α-quartz SiO2, O-H pair (O_i–H_i), charge 0, spin 1/2, about C1 symmetry, nucleus: Si with 4 O at 1.59 to 1.63 Å, 3.14 Å from the atom with the most spin
functional: HSE
Voronoi spin population of the atom: 0.001 electrons
d-orbital spin population in the atom's PAW sphere: 0.001 electrons

reduced-density amorphous InGaZnO4 (ρ = 5.53 g cm⁻³), In atom (neighbours O at 2.10, 2.10, 2.19, 2.21, 2.22 and 2.35 Å; nearest metal In at 3.23 Å; 4.65 Å from the defect) at an O vacancy holding one H (charge 0; as H on metal; the missing O was bonded to 2 In and 1 Zn; nearest metals In at 1.9 Å, In at 2.3 Å, Zn at 2.4 Å, In at 3.2 Å and Zn at 3.3 Å)
functional: LAK on r²SCAN geometries
remark: not checked against measurements; a learned potential made the glass; the isotropic part lacks core polarization; this form is never the stable one in HSE06
isotropic hyperfine parameter a for In-115: 62.5 MHz
¹¹⁵In hyperfine interaction along the principal axis of weakest coupling: 61.2 MHz
principal value of A(¹¹⁵In) with the second-largest magnitude: 62.0 MHz
principal ¹¹⁵In hyperfine coupling constant of greatest magnitude: 64.2 MHz

a-GaZnO (Ga:Zn = 1:2), O atom (bonded to 1 Ga and 2 Zn at 1.82 to 1.98 Å), undefected host, quenched structure no. 2
functional: LAK on r²SCAN geometries
remark: such values missed their lab check; a learned potential made the glass
C_Q (e²qQ/h) of ¹⁷O: 4.26 MHz

gaseous SiHBr3⁺, doublet, cation of: tribromosilane
functional: ωB97X-D3(BJ)
E_ZPE: 0.339 eV
min. harmonic vib. freq.: 97 cm^-1
highest ν_harm: 2369 cm^-1